Simulation summary

- Nb_Si in tetragonal MoSi2(110) (Mo/Si termination, site depth 2.3 Å): rev-vdW-DF2 Δz of Nb from the topmost clean-surface atoms (positive outward) -2.02 Å, off-center displacement of Nb 0.24 Å, r(Nb–nearest Mo) 2.51 Å, r(Nb–nearest Si) 2.66 Å, Bader charge of the niobium atom 0.85 e, maximum host-atom displacement 0.35 Å